Calculated properties

| Compound | Space group | System | Method | Remark | Result | experiment |
|---|---|---|---|---|---|---|
| In3C2F | P1 | - | r2SCAN | - | ΔEf -0.58 eV/atom | - |
| GeSb2Se5 | P2/m | - | r2SCAN+rVV10 | - | cell volume per atom 28.4 Å³/atom | - |
| Sr6Nb4O15 | C2/c | - | r2SCAN | - | maximum on-site magnetic moment 0.25 μ_B; saturation magnetic polarisation Js 0.00 T; Fermi-level spin polarization magnitude 0.00 %; energetic preference for ferromagnetism over the lowest-lying alternative ordering -5.2 meV per magnetic atom | - |
| Sc6CdGaC2 | Fm-3m | - | r2SCAN | - | shear modulus of elasticity 72 GPa; Young's modulus E 176 GPa | - |
| Pb3YbSn2S8 | P1 | (011) surface | r2SCAN+rVV10 | - | surface energy 0.40 J/m² | - |
| V3O4 | I41/amd | - | r2SCANh | - | net magnetization 0.00 μB/atom | - |
| MoPNSe3 | C2/m | - | r2SCAN+rVV10 | - | ΔEf -0.45 eV/atom | - |
| Mg2NF | R-3m | - | r2SCAN | - | net magnetization 0.00 μB/atom | - |
| Mn2Ga | I4/mmm | - | PBEsol+DMFT at 600 K with a fixed double counting, paramagnetic | - | Eg (DMFT, paramagnetic) 0.0 eV; highest DMFT-calculated instantaneous local moment along the quantization axis 3.47 μ_B; long-time local moment from DMFT 3.25 μ_B | Mn2Ga (tetragonal DO22, I4/mmm): band gap 0 eV (a metal, no gap) |
| BiIr2O7 | Imma | - | r2SCAN+rVV10 | - | calculated bandgap energy 0.00 eV | - |
| Fe3CoN | P4/mmm | double counting: fixed, bands: r2scan, kelvin: 600 | r2SCAN+DMFT at 600 K with a fixed double counting, paramagnetic | - | Eg (DMFT, paramagnetic) 0.0 eV; maximum persistent local moment μ_loc (one Cartesian component, paramagnetic DMFT) 2.67 μ_B; highest DMFT-calculated instantaneous local moment along the quantization axis 2.86 μ_B | - |
| Mn3MoO6 | R3 | (10-14) surface | r2SCAN+U | - | surface energy 0.86 J/m² | - |
| AlO(NO3) | P63 | - | r2SCAN+rVV10 | - | cell volume per atom 13.5 Å³/atom | - |
| Fr2Te | Pnma | (111) surface | r2SCAN+rVV10 | perhaps lowered by a distortion | surface energy 0.31 J/m² | - |
| Mg4Co4MnAl4Ge3O24 | R-3 | - | r2SCAN | - | mass per unit volume 5.09 g cm⁻³; formation energy with respect to competing phases 70 meV atom⁻¹; cohesive energy 5.36 eV/atom | - |
| NbO2 | P21/c | NM calculation | r2SCAN | - | calculated smallest valence-to-conduction band separation at the same k-point 0.69 eV | - |
| Hf2CuSi3 | Pmmn | NM calculation | r2SCAN | - | ΔEf -0.39 eV/atom | - |
| PbSn6GeS8 | R3 | light: lamp, lifetime: 1, gap: HSE06, bands: semilocal | a photovoltaic cell's simulation (drift-diffusion, with HSE06's gap and AMSET on r2SCAN's bands) | - | PCE under the lamp 24.6 %; open-circuit voltage (VOC) under the lamp 0.70 V; short-circuit responsivity under the lamp spectrum 464 mA/W; fill factor (FF) under the lamp 75 % | - |
| Cu3WO6 | Pa-3 | - | r2SCAN+U | - | maximum on-site magnetic moment 0.62 μ_B; saturation magnetic polarisation Js 0.00 T; energetic preference for ferromagnetism over the lowest-lying alternative ordering -22 meV per magnetic atom | - |
| Ta2Zn4N | P2/m | - | r2SCAN | - | ΔEf -0.38 eV/atom | - |
| NbVO4F2 | P1 | - | r2SCAN+rVV10 | - | calculated smallest valence-to-conduction band separation at the same k-point 2.00 eV | - |
| Ge3N4 | I-43d | - | r2SCAN | - | shear modulus of elasticity 112 GPa; Young's modulus E 284 GPa | Ge3N4 (γ, spinel, Fd-3m): shear modulus 141 GPa (nanoindentation) |
| Cu4FeTiO6 | P1 | - | r2SCAN+U | - | maximum on-site magnetic moment 3.97 μ_B; saturation magnetic polarisation Js 0.00 T; energetic preference for ferromagnetism over the lowest-lying alternative ordering -12 meV per magnetic atom | - |
| AuAs2P | I-42d | (001) surface | r2SCAN+rVV10 | - | surface energy 0.54 J/m² | - |